Pt substituting for one Mo atom at a depth of 5.2 Å in Mo(111)
functional: rev-vdW-DF2
vertical position of Pt above the clean surface's outermost atoms: -5.15 Å
displacement Δr of Pt from its nominal lattice site: 0.04 Å
d_min(Pt–Mo): 2.68 Å
net charge on platinum (Bader partitioning): -1.23 e
maximum host-atom displacement Δr_max: 0.07 Å